PtPdSi2 (platinum palladium silicide) (P21/m), -1% uniaxial strain along [100] | PET-OMat-S (machine-learned potential) | energy relative to the unstrained cell: 0.763 meV/atom | uniaxial stress, positive in tension: -1.635 GPa
ordered Sn0.5Ge0.5Se (R-3m), -0.5% biaxial strain in the (0001) plane | r²SCAN | energy relative to the unstrained cell: 0.362 meV/atom | mean in-plane stress, positive in tension: -0.473 GPa
4H-silicon carbide, -1% biaxial strain in the (10-10) plane | PBEsol | computed smallest direct gap: 3.207 eV [lab value: unstrained SiC (cubic, F-43m): smallest direct gap 6.0 eV (300 K)]
ordered Ge0.2Sn0.8 (R-3m) | GFN1-xTB (tight binding) | bulk modulus: 60 GPa
L12 LaPb3 (Pm-3m), -2% biaxial strain in the (001) plane | r2SCAN+SOC (remark: doubtful) | mean Fermi velocity: 4.338 10⁵ m/s
hcp Cu (P63/mmc), -1.6% biaxial strain in the (0001) plane | SevenNet-0 (machine-learned potential) | energy relative to the unstrained cell: 4.215 meV/atom | mean in-plane stress, positive in tension: -3.714 GPa
2H-tungsten diselenide | LDA | bulk modulus: 64 GPa [lab value: bulk modulus 72 GPa]
TaRhCo2 intermetallic (P4/mmm) | PBE | density of states within about 0.2 eV of the Fermi level: 0.803 states/eV per atom | mean Fermi velocity: 3.193 10⁵ m/s